First-principles data

* Bi₂In₆AuAg in P4mm: r2SCAN calculated density 8.66 g cm⁻³, energy above the lowest-energy combination of other phases 40 meV/atom, atomization energy per atom 2.63 eV/atom, DOS at EF 0.34 per eV per atom
* Sc₄S₆O₂₃ in P1: r2SCAN calculated density 2.47 g cm⁻³, energy above the lowest-energy combination of other phases 35 meV/atom, atomization energy per atom 5.22 eV/atom
* uranium(VI) oxide in P2/m: r2SCAN calculated density 6.27 g cm⁻³, energy above the lowest-energy combination of other phases 12 meV/atom, atomization energy per atom 6.72 eV/atom [experiment: UO3 (phase not stated): density 7.27 g/cm³]
* NdCu2Ge2 in I4/mmm: r2SCAN calculated density 7.94 g cm⁻³, energy above the lowest-energy combination of other phases -82 meV/atom, DOS at EF 0.24 per eV per atom
* Sb₂AsTe₂ in C2/m: r2SCAN+rVV10 calculated density 6.25 g cm⁻³, energy above the lowest-energy combination of other phases 33 meV/atom, atomization energy per atom 2.79 eV/atom, DOS at EF 0.21 per eV per atom
* LiBe2(BO3)F2 in C2: r2SCAN calculated density 2.25 g cm⁻³, energy above the lowest-energy combination of other phases 80 meV/atom, atomization energy per atom 5.81 eV/atom
* stibnite antimony sulfide in Pnma: r2SCAN+rVV10 calculated density 4.56 g cm⁻³, energy above the lowest-energy combination of other phases -68 meV/atom, atomization energy per atom 3.28 eV/atom [experiment: density 4.5 g/cm³ (stibnite, printed as specific gravity), cohesive energy 3.12 eV per atom (heats of formation)]
* Bi₂LuO₄I in P4/mmm: vdW-DF-cx calculated density 9.13 g cm⁻³, energy above the lowest-energy combination of other phases -37 meV/atom
* Li2EuPb in Fm-3m: r2SCAN+rVV10 calculated density 7.00 g cm⁻³, energy above the lowest-energy combination of other phases -32 meV/atom, atomization energy per atom 2.69 eV/atom, DOS at EF 0.14 per eV per atom
* CrTl₂LiCl₆ in P3̄m1: r2SCAN+U calculated density 4.52 g cm⁻³, energy above the lowest-energy combination of other phases -9 meV/atom
* NaB₂H₈ in Fm3̄m: r2SCAN calculated density 0.99 g cm⁻³, energy above the lowest-energy combination of other phases 333 meV/atom, atomization energy per atom 2.84 eV/atom, DOS at EF 0.15 per eV per atom
* GdBiFe2O6 in Pmn21: r2SCAN calculated density 8.13 g cm⁻³, atomization energy per atom 5.37 eV/atom
* FeMnCsS₃ in C222₁: PBE calculated density 3.49 g cm⁻³, energy above the lowest-energy combination of other phases -25 meV/atom, atomization energy per atom 3.97 eV/atom
* Au₃La₃As₄ in P3̄m1: r2SCAN+rVV10 calculated density 8.31 g cm⁻³, atomization energy per atom 4.70 eV/atom, DOS at EF 0.194 per eV per atom
* CeGdAs in I4/mmm: r2SCAN calculated density 8.39 g cm⁻³, energy above the lowest-energy combination of other phases -4 meV/atom, atomization energy per atom 4.79 eV/atom, DOS at EF 1.25 per eV per atom
* CdHgS₂ in P4̄m2: r2SCAN calculated density 6.07 g cm⁻³, energy above the lowest-energy combination of other phases 15 meV/atom
* trimagnesium phosphate in R3̄m: r2SCAN calculated density 3.44 g cm⁻³, energy above the lowest-energy combination of other phases 94 meV/atom, atomization energy per atom 5.43 eV/atom [experiment: Mg3(PO4)2 (farringtonite, P21/c): density 2.74 g/cm³ (measured specific gravity)]
* 1T-hafnium disulfide: vdW-DF3-opt2 calculated density 6.14 g cm⁻³ [experiment: density 6.03 g/cm³ (hexagonal, theoretical density)]
* TaLuN₃ in Pbam: r2SCAN calculated density 10.41 g cm⁻³, energy above the lowest-energy combination of other phases 125 meV/atom, atomization energy per atom 6.72 eV/atom
* lithium strontium vanadate in P6₃: r2SCAN+rVV10 calculated density 3.53 g cm⁻³, atomization energy per atom 5.70 eV/atom
* CoFe4VO8 in C2/m: r2SCAN calculated density 5.26 g cm⁻³, energy above the lowest-energy combination of other phases 5 meV/atom, atomization energy per atom 5.40 eV/atom, DOS at EF 0.39 per eV per atom
* GaCoHf in Pnma: PBE calculated density 11.01 g cm⁻³, energy above the lowest-energy combination of other phases 29 meV/atom, atomization energy per atom 5.20 eV/atom, DOS at EF 0.68 per eV per atom
* RhLaSi₃ in I4mm: r2SCAN calculated density 6.01 g cm⁻³, energy above the lowest-energy combination of other phases -57 meV/atom, atomization energy per atom 5.53 eV/atom, DOS at EF 0.35 per eV per atom
* La3Sb in Pm-3m: r2SCAN calculated density 7.13 g cm⁻³, energy above the lowest-energy combination of other phases 87 meV/atom, atomization energy per atom 4.31 eV/atom, DOS at EF 1.14 per eV per atom
* W₂NaRb₃O₈ in P3̄m1: r2SCAN calculated density 4.98 g cm⁻³, energy above the lowest-energy combination of other phases 2 meV/atom, atomization energy per atom 5.34 eV/atom
* WCoTlKO₆ in Imm2: r2SCAN+U calculated density 7.80 g cm⁻³, DOS at EF 0.168 per eV per atom
* Eu2TiO4 in I4/mmm: r2SCAN+rVV10 calculated density 7.51 g cm⁻³, energy above the lowest-energy combination of other phases -7 meV/atom, atomization energy per atom 6.46 eV/atom, DOS at EF 0.37 per eV per atom
* TlOs(SO4)2 in C2/m: r2SCAN calculated density 5.61 g cm⁻³, energy above the lowest-energy combination of other phases 39 meV/atom, atomization energy per atom 4.42 eV/atom
* MnMgSi in P4/nmm: r2SCAN+rVV10 calculated density 3.59 g cm⁻³, energy above the lowest-energy combination of other phases 43 meV/atom, atomization energy per atom 3.62 eV/atom, DOS at EF 0.40 per eV per atom
* FeCuSr₂O₄ in Fmmm: PBE calculated density 5.25 g cm⁻³, energy above the lowest-energy combination of other phases 76 meV/atom, atomization energy per atom 4.91 eV/atom
* AlIrNb₆ in Pm3̄: r2SCAN calculated density 9.39 g cm⁻³, energy above the lowest-energy combination of other phases -8 meV/atom, atomization energy per atom 6.55 eV/atom, DOS at EF 0.78 per eV per atom
* nickel digermanide in Fm3̄m: r2SCAN calculated density 7.39 g cm⁻³, atomization energy per atom 4.25 eV/atom, DOS at EF 0.34 per eV per atom